{"compound": "ordered Ta0.5Nb0.5W0.5Mo0.5", "space_group": "Cmm2, No. 35", "method": "HSE", "remark": "doubtful", "density of states within about 0.4 eV of the Fermi level [states/eV per atom]": 0.564}
{"compound": "AsBa4ClSe2", "space_group": "P2/m, No. 10", "system": "S incorporated on the As sublattice, 1/4 substitution", "method": "HSE", "computed widest gap near the Fermi level [eV]": 1.025, "computed gap between filled and empty levels [eV]": 0.000}
{"compound": "IrRu4", "space_group": "P-6m2, No. 187", "system": "Pd incorporated on the Ru sublattice (site 1 of 5), 4.17% Pd-doped", "method": "vdW-DF-cx", "density of states within about 0.4 eV of the Fermi level [states/eV per atom]": 0.865}
{"compound": "Hf8Sn", "space_group": "I4/mmm", "system": "(101) surface, 7.8 Å film", "method": "r²SCAN", "work function [eV]": 3.53}
{"compound": "ZnTe (zinc telluride)", "space_group": "F-43m, No. 216", "system": "As incorporated on the Zn sublattice, 1/27 substitution", "method": "r²SCAN0", "computed widest gap near the Fermi level [eV]": 1.290, "largest spin moment on one atom [μB]": 0.242, "lab value": "undoped ZnTe (F-43m): band gap = 2.26 eV (298 K)"}
{"compound": "Mg2Cd3S4Se", "space_group": "Imm2", "method": "r²SCAN", "electron effective mass [m_e]": 0.21}
{"compound": "Ge3NiPt2Ti2Zr", "space_group": "Cm, No. 8", "method": "HSE", "formation energy [eV/atom]": -0.97}
{"compound": "Pd12CuSb3", "space_group": "P4/mmm", "system": "neutral Cu-on-Sb antisite (site 1 of 2), 32-atom cell, from the pure elements", "method": "r²SCAN", "formation energy [eV]": 1.51}
{"compound": "Tl2PtCl6 (thallium chloroplatinate)", "space_group": "Fm-3m, No. 225", "system": "(111) surface, 5.6-Å-thick slab", "method": "r²SCAN", "computed band gap [eV]": 2.09}
{"compound": "Y8C3Se4O", "space_group": "R-3m", "system": "neutral Se vacancy (site 2 of 2), 32-atom cell, from the pure elements", "method": "r²SCAN", "formation energy [eV]": 4.50}
{"compound": "Hf3TiS5Se3", "system": "neutral Hf vacancy (site 2 of 3) in a sheet, 36-atom cell", "method": "HISS", "remark": "doubtful", "ionization potential [eV]": 6.60}
{"compound": "Co8Si", "space_group": "I4/mmm, No. 139", "method": "SevenNet-0 (machine-learned potential)", "formation energy [eV/atom]": -0.12}
{"compound": "S2Sc6SeTe3", "space_group": "C2/m, No. 12", "method": "PET-OMat-S (machine-learned potential)", "bulk modulus [GPa]": 74}
{"compound": "BaSrUCoO6", "space_group": "F-43m", "method": "GGA-PBEsol", "formation energy [eV/atom]": -2.64}
{"compound": "AlPd3", "space_group": "P4/mbm, No. 127", "method": "BEEF-vdW", "remark": "doubtful", "density of states within about 0.4 eV of the Fermi level [states/eV per atom]": 0.557}
{"compound": "C3Nb2TaW", "space_group": "R3m, No. 160", "system": "neutral Ta vacancy, 28-atom simulation cell", "method": "MS1", "density of states within about 0.4 eV of the Fermi level [states/eV per atom]": 0.418}
{"compound": "α-molybdic oxide", "system": "vanadium incorporated on the Mo sublattice, 12.5% V-doped", "method": "rVV10", "remark": "doubtful: the moment doesn't fit the electron count, so bands are partly filled on this k-mesh", "net spin moment of the cell [μB]": 0.733, "largest spin moment on one atom [μB]": 0.256}
{"compound": "heazlewoodite (nickel subsulphide)", "system": "(0001) surface, 7.0-Å-thick slab", "method": "r²SCAN+rVV10", "remark": "doubtful: it includes the strain energy of another functional's geometry", "surface energy [J/m2]": 1.68}
{"compound": "Pd2Pt9Ti", "space_group": "P4/mmm, No. 123", "method": "r²SCAN", "lattice constant a [Å]": 3.920, "lattice constant c [Å]": 11.81}
{"compound": "Al5Ni3Pt2", "space_group": "P4/mmm, No. 123", "system": "(110) surface, 6.3-Å-thick slab", "method": "SevenNet-0 (machine-learned potential)", "surface energy [J/m2]": 1.15}
{"compound": "Al2AuMg8", "space_group": "Immm, No. 71", "system": "(001) surface, 21.4-Å-thick slab", "method": "BEEF-vdW", "surface energy [J/m2]": 0.76}
{"compound": "MoTa3W2", "system": "(100) slab, about 8 Å thick, orientation given in the ordered crystal's axes, with ruthenium in place of the outermost tungsten", "method": "GGA-PBEsol", "mean distance to the nearest neighbour [Å]": 2.606, "height between the outermost atoms [Å]": 7.050, "distance from a replaced site to the nearest atom of the rest of the film [Å]": 2.429}
{"compound": "AgCu3P4Sr2", "space_group": "C222, No. 21", "system": "Mn incorporated on the Cu sublattice (5-fold site), 1/9 substitution", "method": "GGA-PBEsol", "substitution energy [eV]": -0.68}
{"compound": "Al3Co2Fe", "space_group": "P4/mmm, No. 123", "system": "(101) surface, 5.4-Å-thick slab", "method": "HSE", "computed band gap [eV]": 0.00}